Task: estimate the DFT-r2SCAN result for the (02-21) surface of Ca2Pt12Si7 (P-3).
Answer: surface energy 1.27 J/m2

Q: What does DFT-r2SCAN give for the (3 1 0) surface of Mg3Ni (#136) (ISPIN = 1)?
A: The surface energy is 1.04 J/m2.

Q: What does r²SCAN+rVV10 give for the (1 1 1) surface of PbPo (#225)?
A: The surface energy is 0.44 J/m2.

Q: What does DFT-r2SCAN give for the (10-11) surface of LaIr2O6 (#162)?
A: The surface energy is 1.13 J/m2.